DFT results

When C5 Pb1 Si5 Sn1 [P3] is calculated with HSE06@PBE, the computed Eg is 1.85 eV.
When Al2 As1 P1 [R3m] (-1.5% [1-100] uniaxial strain) is calculated with DFT-PBEsol, the computed Eg is 1.08 eV.